Simulation summary

When a surface Zr atom (bonded to 6 O and H; 1.1 Å below the adsorbate-free surface's top heavy atom) beside intact adsorbed SiH3(NiPr2) on bare monoclinic-phase ZrO$_2$ ($\bar{1}$11) substrate (adsorbed at a surface density of 0.75 × 10¹⁴ per cm²) is calculated with PBEsol ΔSCF on r²SCAN+rVV10 geometries (remark: its lab check passed, but had no case like this; less sure for a transition metal in a compound), the Zr 3d5/2 binding energy shift relative to the substrate peak is -0.01 eV. We ran RPBE//r²SCAN+rVV10 on the etch step (*O)3SiF + CF3(g) → (*O)2SiF(CF3) + *O• (CF3• breaking the Si-O back bond, from the Si side) on α-cristobalite SiO$_2$(101) surface with a coverage of 4.9 F/nm² (in-plane cell area of 1.63 nm²) (remark: not checked against measurements) and found that its adsorption energy of the pre-reaction complex (negative if exothermic) is 0.17 eV and its reaction energy from separated reactants to product is 2.47 eV.